First-principles data

At the r²SCAN+rVV10 level, monoclinic Au2BaSbAs [P21/m] shows a mean atoms-in-molecules (AIM) basin volume for Ba of 25.8 Å3, a mean atoms-in-molecules (AIM) basin volume for Au of 24.4 Å3, a mean atoms-in-molecules (AIM) basin volume for Sb of 26.3 Å3 and a mean atoms-in-molecules (AIM) basin volume for As of 21.5 Å3.

At the DFT-r2SCAN level, Nb14InSn [Cmmm] shows a mean atoms-in-molecules (AIM) basin volume for Nb of 17.9 Å3, a mean atoms-in-molecules (AIM) basin volume for In of 20.5 Å3 and a mean atoms-in-molecules (AIM) basin volume for Sn of 22.4 Å3.

At the DFT-r2SCAN level, trigonal Cu2CaBaAs2 [P-3m1] shows an interband part of Im ε(ω) at a photon energy of 3 eV of 13 and an interband part of Im ε(ω) at a photon energy of 5 eV of 6.0.

At the DFT-r2SCAN level, Ca3NbPd12 [P4/mmm] shows a spectral position of the reflectivity minimum of 420 nm and a dip reflectance of 48 %.

According to DFT-r2SCAN, tetragonal Rh4La2GeP3 [P-4m2] has an electronic DOS at the Fermi energy of 0.59 per eV per atom.

At the r²SCAN+rVV10 level, Cs2PoCl6 [Fm-3m] shows a NN Po–Cl separation of 2.61 Å and a NN Cs–Cl separation of 3.70 Å.

At the DFT-r2SCAN level, orthorhombic CrW3B3 [Cmcm] shows a N(E_F) with SOC of 0.37 per eV per atom and an atomization energy per atom with SOC of 6.74 eV/atom.

According to DFT-r2SCAN, tetragonal Ni5SbP [P4/mmm] has an ε_1 at 633 nm of -4.2 and an imaginary dielectric function ε_2(633 nm) of 16.

According to DFT-r2SCAN, tetragonal In6PtLa [P4/mmm] has a R at λ = 450 nm of 64 %, a R at λ = 550 nm of 61 %, a R at λ = 633 nm of 61 % and a R at λ = 650 nm of 60 %.

According to DFT-r2SCAN, rhombohedral GaZn12Au6 [R-3] has an occupation n_4p per Ga atom of 3.0 and a barycentre of the filled part of the Ga 4p band referenced to the Fermi energy of -4.14 eV.

At the DFT-r2SCAN level, LiBi2TaS6 [R3] shows a NN Ta–S separation of 2.36 Å, a NN Li–S separation of 2.51 Å and a NN Bi–S separation of 2.69 Å.

According to r²SCAN+U, trigonal Nb2CrBa3O9 [P-3m1] has an E_form of -3.13 eV/atom.